First-principles data

Crystal; Space group; System; Method; Surface energy [J/m²]
Ni4AlSi3; P-6m2, #187; (10-12) surface plane, spin polarization neglected; r2SCAN meta-GGA; 1.7
Bi2Fe2O7; Ima2, #46; (310) surface plane; r2SCAN meta-GGA; 0.9
Fe3TcO8; C2, #5; (001) surface plane; r2SCAN meta-GGA; 0.5
Ca5PtSi2; I4/mcm, #140; (411) surface plane; DFT (PBEsol); 0.7
Zn2SnTe4; Pmn21; (100) surface; r²SCAN+rVV10; 0.5
Sc3Co4Pd2In2Sn; Immm, #71; (121) surface plane; r2SCAN meta-GGA; 1.7
Ir2MoO6; P4_2/mnm, #136; (103) surface plane; r2SCAN meta-GGA; 1.7
W4Tc; I4/m, #87; (210) surface plane; r2SCAN meta-GGA; 3.5